Computed values

When the neutral H self-interstitial (H<sub>i</sub>) in Br3 Cs4 H1 (space group Cmmm) (32 atoms per supercell) is calculated with r2SCAN, the net μ<sub>spin</sub> per cell is 1 μB and the largest atomic spin magnetic moment is 0.025 μB.
We ran r2SCAN on neutral Li in an interstitial position (Li<sub>i</sub>) in At1 Cs1 Mn1 O6 (space group P312) (27 atoms per supercell) and found that its maximum host-atom displacement Δr<sub>max</sub> is 0.335 Å.
We ran MS1 on the (100) surface of Sr2In3Bi2 (space group C2/m) (5.6 Å film) and found that its DOS near E<sub>F</sub> (about ±0.2 eV) is 0.339 states/eV per atom.
When a 2D sheet of Cr1 O5 P1 is calculated with HSE06, the calculated maximum bandgap in the neighbourhood of the Fermi energy is 3.778 eV, the calculated highest occupied to lowest unoccupied eigenvalue gap is 3.778 eV and the largest atomic spin magnetic moment is 0.931 μB.